Simulation summary

Mg2LaPtGa (I4mm) | rVV10 | density of states within about 0.2 eV of the Fermi energy 0.644 states/eV per atom
In2Ga2N3Sb (R3m) | DFT (r2SCAN) (remark: without LO-TO splitting) | maximum zone-center phonon frequency (no LO-TO splitting) 620 cm^-1
Ca3Al3Si2NbO14 (P321) | DFT (r2SCAN) (remark: doubtful) | CBM effective mass 2.96 mₑ
HfTa3Nb2C3 (P3m1) | PET-OMat-S (machine-learned potential) (remark: without LO-TO splitting) | maximum zone-center phonon frequency (no LO-TO splitting) 617 cm^-1
SrAl2C2 (P-3m1) | PET-OMAD-S (machine-learned potential) (remark: without LO-TO splitting) | maximum zone-center phonon frequency (no LO-TO splitting) 543 cm^-1
BaLu2O4 (Cmcm) | DFT (r2SCAN) | average volume per atom 15.0 Å³ per atom
thortveitite (Sc2Si2O7), external pressure of 12 GPa | DFT (r2SCAN) (remark: without LO-TO splitting) | maximum zone-center phonon frequency (no LO-TO splitting) 1215 cm^-1
Li3TaS4 (P-43m) | DFT-PBEsol | lowest ω_opt(Γ) (< 0 if imaginary) 86.96 cm^-1 | ε_∞ (isotropic average) 3.051 | directionally averaged lattice thermal conductivity κ_L at room temperature 2.065 W/(m·K) | mean κ_lat of the monoisotopic crystal at room temperature 2.065 W/(m·K) | directionally averaged long-wavelength refractive index 1.747 | birefringence n_∥ − n_⊥ relative to the optic axis 0.000
V6PtIn (Pm-3) | DFT (LDA) | average volume per atom 13.6 Å³ per atom
Na2GeClBr3 (Immm) | DFT-PBEsol | CBM effective mass 0.15 mₑ
As2OS2 (P1) | HSE06+D3(BJ) | formation energy from the elements -0.51 eV/atom
AuCuGa2O4 (P-6m2) | MACE-MPA-0 (machine-learned potential) | elastic stiffness coefficient c44 25.50 GPa | ν_H 0.339 | aggregate compressional wave velocity V_P 4.854 km/s | transverse elastic wave velocity in the polycrystal 2.394 km/s | elastic-constant Debye temperature T_D 348.8 K
tetragonal SrHfO3 (I4/mcm) | DFT (LDA) (remark: doubtful: it includes the strain energy of another functional's geometry) | formation energy from the elements -3.80 eV/atom [experimental value: SrHfO3 (monoclinic): formation enthalpy -1783.6 kJ/mol (298 K)]
W2MoGeC4 (P3m1) | hybrid DFT (HSE06) | density of states within about 0.2 eV of the Fermi energy 0.340 states/eV per atom
Mg2TaN3 (C2/c) | PET-OMAD-S (machine-learned potential) | formation energy from the elements -1.21 eV/atom
ZrNbCN (P4/mmm) | DFT (LDA) | density of states within about 0.2 eV of the Fermi energy 0.352 states/eV per atom | mean Fermi speed 7.956 10⁵ m/s